DFT results

compound & case & method & remark & log10 of the forward rate constant in s⁻¹ (200 °C) & log10 of the forward rate constant in s⁻¹ (300 °C) & log10 of the forward rate constant in s⁻¹ (400 °C) \\
\hline
surface reaction Ir(CH2CHCH2)3_ads → Ir(CH2CHCH2)2_ads + CH2CHCH2_ads on Ir(211) with a H precoverage of 5.5 × 10¹⁴ atoms/cm² & surface cell area 1.82 nm² & harmonic transition-state theory on r2SCAN+rVV10//rev-vdW-DF2 & the same calculation in rev-vdW-DF2 missed its lab check on clean surfaces' barriers; may be too fast, as any rise to the separated fragments isn't counted & 9.2 & 9.9 & 10.4 \\